amorphous In-Ga oxide (In:Ga = 2:1), Ga atom (bonded to 4 O; 2.60 Å from the defect) at an O vacancy holding one H (charge +1; as H on metal; the missing O was bonded to 2 In and 1 Ga; nearest metals In at 1.9 Å, In at 2.1 Å, Ga at 2.6 Å, Ga at 3.1 Å and Ga at 3.3 Å) / DFT-r2SCAN (remark: not checked against measurements; a learned potential made the glass; without the cell's charged background, about 0.2 eV higher per unit of positive charge; with the core hole its sign may differ) / Ga 1s XPS binding energy shift (initial-state approximation) referenced to the mean of all Ga sites in the defect-free film: -0.47 eV / change in the atom's initial-state Ga 1s binding energy on introducing the defect: -0.19 eV
unpassivated, adsorbate-free Si(001) surface, 2×1, reaction Sb (adatom) + Si (top layer) → Sb (top layer) + Si (adatom) (an adatom's exchange into the top layer), 2.36 nm² surface cell / RPBE//r²SCAN+rVV10 (remark: not checked against measurements; a bare dimer is flat rather than buckled in some state; other bonds change too) / energy of reaction: 0.27 eV
Sb (Pm-3m), r2SCAN structure / r²SCAN + Boltzmann transport with a constant mean free path (remark: not checked against measurements; without dispersion, so weakly bound layers or chains may lie too far apart; the lattice has imaginary phonons at 295 K in one or more functionals) / orbital magnetoresistance with the field perpendicular to the current (three-axis average, field × mean free path = 100 T nm): 0.89 % / orbital magnetoresistance with the field perpendicular to the current (three-axis average, field × mean free path = 1000 T nm): 23 % / longitudinal Lorentz-force magnetoresistance Δρ/ρ_0 (three-axis mean, B × mean free path = 100 T nm): 0.16 % / longitudinal Lorentz-force magnetoresistance Δρ/ρ_0 (three-axis mean, B × mean free path = 1000 T nm): 3.9 %
CH3N(C)CCHN(CH2)CH2 adsorbed on δ-Ni2Si(100) (b < a < c setting) with Ni termination / rev-vdW-DF2 (remark: this method missed its lab check) / ΔE_form with CH4, NH3 and H2 gases as the energy reference: 8.11 eV
3C-SiC (F-43m), interstitial Li / DD-RSH-CAM (remark: a lower state may be missing; this method missed its lab check) / max. stable charge state q: 1 e / minimum stable charge q_min: 0.00 e
initially bare anatase TiO2(101), after replacing 2.6 O per nm² by 2 Br each, 1.16 nm² cell / r²SCAN+rVV10 (remark: from a provisional projection) / mean ICOHP per Br-Ti bond, added Br with 1 Ti neighbors: -4.36 eV / mean ICOBI per Br–Ti bond, added Br with 1 Ti neighbours: 1.06
gaseous SiCl3(OSiMe3)⁺, doublet, cation of: trichloro(trimethylsiloxy)silane / ωB97X-D3(BJ) / Hirshfeld charge of the central Si atom: 0.43 e / least positive Hirshfeld partial charge among the chlorine atoms: -0.06 e / maximum Hirshfeld atomic charge q_max(Cl): -0.03 e / Hirshfeld charge on the trimethylsiloxo ligand: 0.70 e / Hirshfeld spin population on the central Si atom: 0.00 / Hirshfeld spin on each Cl: 0.00
indium gallium oxide (amorphous, 1 In per 2 Ga), hydroxyl's H at interstitial H (charge +1) / LAK on r²SCAN geometries (remark: such values missed their lab check, which had only other elements; a learned potential made the glass; some sites include a lasting rearrangement of the glass) / unsigned quadrupolar coupling C_Q of the ²H nucleus, average of 8 sites: 0.222 MHz / lowest absolute value of C_Q(²H) across 8 sites: 0.157 MHz / upper end of the range of ²H C_Q magnitudes at 8 sites: 0.288 MHz / 1σ variation over 8 sites in the unsigned ²H NMR quadrupolar coupling C_Q: 0.043 MHz
single Fe atom on freestanding 1H-WSe2 monolayer with one Se vacancy in the top Se layer / r²SCAN+rVV10 (remark: not checked against measurements; assumes that the spin changes freely) / activation energy for passing through the sheet from above, starting from the landing site: 3.07 eV / activation energy for passing through the sheet from below, starting from the landing site: 0.75 eV
cyclo[C(CH2)CHCHCHCH] adsorbed on Al/Sc-terminated Al3Sc(111) precovered with 12.1 N per nm², surface cell area 1.16 nm² / optB88-vdW//rev-vdW-DF2 (remark: the same calculation in rev-vdW-DF2 missed its lab check on clean surfaces; the surface itself rearranges; the layer rearranges into a lower form than its reference; the layer has a lower arrangement that the search missed; may include a further rebuilding of the surface) / chemisorption or physisorption energy (negative if bound): -3.47 eV / weakening of adsorption relative to the clean surface (positive if weaker): -1.02 eV
two-atom system of uncharged Li and Tc in free space, lowest state found, positive when the dipole vector (− to +) points toward Tc / scalar-relativistic r²SCAN / dipole moment at R = 1.4 Å: -2.61 D / dipole moment at R = 1.5 Å: -2.33 D / dipole moment at R = 1.6 Å: -2.17 D / dipole moment at R = 1.8 Å: -2.22 D / dipole moment at R = 2 Å: -2.50 D / dipole moment at R = 2.2 Å: -2.65 D
bare (100)-oriented copper surface, Si atom (in SiH2; bonded to 2 H, and to 4 Cu of the surface) of reacted SiH4 (split into SiH2 (on Cu) and 2 × H (on Cu)), areal coverage of 0.99 per square nanometer / r²SCAN on r²SCAN+rVV10 geometries (remark: other products may be lower) / Si Bader charge (ground state): 1.77 e / QTAIM charge of Si in the presence of the core hole, including the hole's charge: 0.69 e / ΔN_Bader of the adsorbate (core-hole state minus ground state, overestimates charge transfer): 1.42